DFT results

- Ga1 N3 Y4 [P63/mmc], neutral nitrogen self-interstitial (N_i), 48-atom cell: DFT-r2SCAN density of states within about 0.4 eV of the Fermi level 0.241 states/eV per atom
- B1 tantalum carbide, aluminum replacing tantalum (Al_Ta), 3.7% Al: TM density of states within about 0.4 eV of the Fermi level 0.294 states/eV per atom
- As6 Mn4 S3 [R3m], silicon replacing arsenic (Si_As) (site 2 of 4), 1 in 12: AM05 density of states within about 0.4 eV of the Fermi level 0.485 states/eV per atom
- Mg1 Mn2 Pd5 [C2/m], silver replacing palladium (Ag_Pd) (next to 2 Mg, 4 Mn and 6 Pd), 1 in 20: DFT-r2SCAN density of states within about 0.4 eV of the Fermi level 0.325 states/eV per atom, net spin moment of the cell 0.072 μB, largest spin moment on one atom 4.209 μB
- barium iridate [C2/c], gadolinium replacing barium (Gd_Ba) (10-fold site), 1 in 6: DFT-HSE06 density of states within about 0.4 eV of the Fermi level 0.092 states/eV per atom, spin polarisation near the Fermi level -31.78 %, net spin moment of the cell 8 μB, largest spin moment on one atom 6.957 μB
- N3 Ti4 [I4/mmm], carbon replacing nitrogen (C_N) (site 2 of 2), 6.67% C: HSEsol density of states within about 0.4 eV of the Fermi level 0.398 states/eV per atom
- Cu11 La1 Ni1 [P-1], neutral nickel antisite on the copper site (Ni_Cu) (next to 8 Cu and 2 Ni), 26-atom cell: r2SCAN+rVV10 density of states within about 0.4 eV of the Fermi level 0.409 states/eV per atom
- Mo1 Se4 Ta1, freestanding sheet: DFT-HSE06 density of states within about 0.4 eV of the Fermi level 0.349 states/eV per atom